compound  space group  system  theory  shortest C-Si interatomic distance [Å]  off-center displacement of C [Å]
nickel monosilicide (NiSi)  Pnma, #62  complex of substitutional Pt_Ni with off-centre C_Ni, MnP-type, 96-site supercell, r = 3.47 Å (lattice-site spacing 3.34 Å), sharing 1 host neighbour(s), C environment 4 Si, 1 Ni  r²SCAN  1.88  0.92